Calculated properties

Compound  Symmetry  System  Method  ΔE relative to the P1 ordered structure (58% unlike pairs) [meV per atom]
Rh8Al5Ga3  P1  ordered P1 structure with 50% unlike-atom pairs  PET-OMAD-S+D3(BJ) (machine-learned potential)  -0.794